Formula & System & Functional & Remark & Initial-state Y 3d core-level binding energy shift relative to the pristine crystal, averaged over 2 atoms at 2.8 Å from the defect center (lower value of 2 inequivalent site types at that distance) [eV] & Initial-state Y 3d core-level shift (CLS, binding-energy scale) from pristine bulk for one atom in the shell 2.8 Å from the defect center, higher in value of the shell's 2 site classes [eV] & Y 3d core-electron binding energy shift ΔCEBE referenced to defect-free bulk (initial-state model, mean of 2 atoms at a distance of 3.7 Å from the defect centre) [eV] & Initial-state Y 3d BE shift vs. pristine bulk (one atom, 5.4 Å from defect center) [eV] \\
\hline
cubic yttria & complex formed by interstitial O and Hf replacing Y, charge -1, on the Y site with 6 O at 2.25 to 2.33 Å & DFT-r2SCAN & such values missed their lab check, which had only other elements & -0.30 & -0.21 & -0.24 & -0.41 \\